{"formula": "ScCu2GaO4", "sg": "P-3m1, no. 164", "case": "+1.5% equibiaxial strain in (0001)", "xc": "DFT-r2SCAN", "mean atomic volume [A^3/atom]": 12.1}